Simulation summary

DD-PBE0 on HSE06 geometries run on IGZO (space group P2/m, monoclinic), Al–vacancy defect pair (Al_Ga–v_Ga), Ga and Zn ordered in rows, charge -2, spin 1/2, about Cs symmetry, nucleus: In with 6 O at 2.15 to 2.23 Å, 4.4 Å from the atom with the most spin, mean of 2 alike (remark: the isotropic part lacks core polarization) finished: indium-115 isotropic HFC constant = -10.8 MHz, axial hyperfine parameter b for indium-115 (with A∥ = a + 2b) = 0.52 MHz